Compound; Space group; System; Functional; Remark; Result
tetragonal Nb7Mo; I4/mmm; -; PBEsol; without LO-TO splitting; highest zone-center phonon frequency 233 cm⁻¹
monoclinic AuSn2; C2/c; -; r²SCAN+SOC; -; density of states within about 0.2 eV of the Fermi level 0.401 states/eV per atom
orthorhombic VCoNi3Si7; Amm2; substitutional antimony impurity at the silicon site (site 3 of 5), 1 in 14; PBEsol; -; density of states within about 0.4 eV of the Fermi level 0.445 states/eV per atom
BaAg3Sb2; C2/m; (110) surface, 4.4 Å film; HISS; -; electron affinity 3.1 eV
(11-20) trigonal Pt3CuAl6 surface; P3m1; 4.2 Å film; r²SCAN; doubtful; density of states within about 0.2 eV of the Fermi level 0.389 states/eV per atom
monoclinic Co6Hf2ZrSi6; C2/m; neutral vacancy on the hafnium sublattice, 30-atom cell; PBEsol; -; density of states within about 0.4 eV of the Fermi level 0.535 states/eV per atom
(1 1 0) orthorhombic InCu3O2 surface; Cmce; 11.4 Å film; HISS; doubtful: it includes the strain energy of another functional's geometry; surface energy 0.6 J/m²
InSe3; P1; sheet, 2 layers; HSE06+D3; -; "mean distance to the nearest neighbour 2.440 Å; height between the outermost atoms 11.22 Å; mean spacing of the layers 6.588 Å"